According to DFT-HSE06, ScAgTe$_2$ (#113) has an a of 6.919 Å, a unit-cell parameter c of 4.475 Å, a density of 6.324 g/cm³, a mean NN distance of 2.844 Å and a shortest interatomic distance of 2.816 Å.
According to SCAN+rVV10, a Cl$_\text{C}$ center in CV$_2$ (#164) (1 in 9) has an average DOS within approximately ±0.4 eV of the Fermi level of 0.589 states/eV per atom.
According to DFT-HSE06, a Va$_\text{S}^{×}$ center (site 1 of 6) in Ge$_3$Bi$_2$S$_6$ (#160) (33-atom cell) has an average DOS within approximately ±0.4 eV of the Fermi level of 0.168 states/eV per atom.
According to DFT-HSE06, an Ir$_\text{Si}$ center in ditantalum silicide (Ta$_2$Si) (#140) (1 in 8) has an average DOS within approximately ±0.4 eV of the Fermi level of 0.420 states/eV per atom.
According to DFT-r2SCAN, a P$_\text{Cu}^{×}$ center (7-fold site) in La$_2$Cu$_6$P$_3$ (#157) (33-atom cell) has an average DOS within approximately ±0.4 eV of the Fermi level of 0.327 states/eV per atom.
According to PET-MAD-S 1.6 (machine-learned potential), TaPt$_2$ (#71) has a lowest q = 0 optical phonon frequency ν$_{opt}$ (minus sign if imaginary) of 101.6 1/cm.
At the PBEsol+DMFT level, a Bi$_\text{Sn}$ center in Mn$_3$Sn (#194) (1 in 6) shows a largest screened d-shell local moment in the paramagnetic phase of 2.116 μ_B and a max. instantaneous d moment of 2.734 μ_B.
According to r2SCAN+D3(BJ)-ATM, a Va$_\text{P}^{×}$ center (site 4 of 4) in ordered In$_{0.5}$Ga$_{0.5}$P (#115) (32-atom cell, from the pure elements) (remark: doubtful: the cell, or its vacuum, may be too small for this result) has a defect formation enthalpy ΔH$_f$ of 3.47 eV.
According to rMS-RPBEl, CoNiTe4 (C2/m) has an average DOS within approximately ±0.2 eV of the Fermi level of 0.395 states/eV per atom.
At the DFT (LDA) level, Mg$_4$IrCu$_2$ (#166) (remark: doubtful: it includes the strain energy of another functional's geometry) shows an enthalpy of formation of -0.15 eV/atom.
According to rev-vdW-DF2, Ga$_4$Te$_2$SeS (#6) has a V/N of 27.2 Å³ per atom.
According to GAM, Nb$_5$In$_2$(100) (#12) (5.0 Å film) (remark: doubtful: it includes the strain energy of another functional's geometry) has a surface energy σ of 2.38 J m⁻².